Pr2MgO4 [Cmce], element: Mg / r²SCAN / principal EFG component Vzz at Mg 3.67 10²¹ V/m² / asymmetry parameter of the electric field gradient at the magnesium site 0.14 / quadrupole coupling of ²⁵Mg 17.66 MHz / frequency of ²⁵Mg's highest NQR line 5.28 MHz